formula & symmetry & theory & reflectance (450 nm) [%] & reflectance (550 nm) [%] & reflectance (633 nm) [%] & reflectance (650 nm) [%] \\
\hline
hexagonal Ba4Al3Ge5 & P-6m2 & DFT-r2SCAN & 39 & 42 & 37 & 36 \\
tetragonal La5AgGa4 & P4/mmm & DFT-r2SCAN & 60 & 61 & 62 & 62 \\
orthorhombic Y3Ir3Zn & Cmcm & DFT-r2SCAN & 47 & 50 & 54 & 56 \\
hexagonal Ca3PtIn3Si2 & P-62m & DFT-r2SCAN & 57 & 54 & 52 & 51 \\
tetragonal Zr2Rh2Ag & P4/mbm & DFT-r2SCAN & 47 & 46 & 49 & 49 \\
rhombohedral Hf3O & R-3c & DFT-r2SCAN & 49 & 45 & 50 & 51 \\
NbNiCuZn & F-43m & DFT-r2SCAN & 53 & 50 & 55 & 54 \\
LiRh3 & Imm2 & DFT-r2SCAN & 73 & 74 & 74 & 74 \\